Q: What does TASK give for interstitial H near the interface of amorphous HfO2 on amorphous SiO2 (2.5 Å into the amorphous SiO2 from interface 2, bonded to 1 O at charge +1, bonded to 1 Si at charge -1) (remark: one site in one model; includes a wider rearrangement of the stack; not converged with the cell's size; the same calculation in HSE06 missed its lab check)?
A: The (+1/-1) charge transition level above the VBM of amorphous HfO2 is 2.90 eV.